At the PBE+U+D3 level, a LaCuOS(11-20) slab in P-6m2 (6.0 Å thin film) shows an electron affinity of 1.63 eV.

According to rigid-ion Morse (force field), Mg<sub>2</sub>SiGeO<sub>6</sub> in Cm has a volume of 10.7 Å³ per atom.

According to PBEsol+D3(BJ), a dhcp Cu(0001) slab (6.2 Å thin film) (remark: doubtful: the k-mesh, or the interpolation on it, may be too coarse) has a work function of 4.90 eV. Measurements on Cu (Fm-3m) find a work function of 4.4 eV (clean surface).

At the rigid-ion Morse (force field) level, Sr<sub>2</sub>ZrTiO<sub>6</sub> in P4/m shows an elastic Debye temperature of 602.5 K.

According to r2SCAN+SOC, wurtzite SnC in P6<sub>3</sub>mc has a calculated band gap of 1.35 eV.

At the LDA level, a Sc<sub>2</sub>BC<sub>2</sub>(110) slab in I4/mmm (9.4 Å thin film) shows a work function of 3.64 eV.

At the PBEsol level, a sheet of PbS shows an ionization energy of 4.42 eV.

According to PBE, an ordered Hf<sub>0.5</sub>Ti<sub>0.5</sub>Si<sub>2</sub>(010) slab in Amm2 (3.6 Å thin film) has a density of states within about 0.2 eV of the Fermi level of 1.115 states/eV per atom.

According to PET-MAD-S 1.6 (machine-learned potential), the (100) surface of K2S3 in Cmc21 (3.7 Å film) has a surface energy of 0.33 J/m².

At the WC level, SnSi<sub>2</sub>GeO<sub>8</sub> in P1 (remark: doubtful: it includes the strain energy of another functional's geometry) shows an energy of mixing from SnSi3O8 and SnGe3O8 in the C2 structure of 3.426 meV/atom.

According to r2SCAN+D3(BJ), a sheet of ordered Al<sub>0.25</sub>In<sub>0.75</sub>Se in P1 (4 monolayers) has a cleavage energy of 0.38 J/m².

At the MS2 level, a TaNbWC<sub>3</sub>(110) slab in I4mm (4.4 Å thin film) shows a density of states within about 0.2 eV of the Fermi level of 0.416 states/eV per atom.